Computed values

Q: What does r2SCAN give for CoSi2 (fluorite, C1), Σ11 (113)[1-10] symmetric tilt GB, Ti on Si site (solute coverage of one atom per 0.94 nm²) (remark: not checked against measurements)?
A: The E_seg,min (from a substitutional site in bulk CoSi2, negative if bound) is -0.61 eV.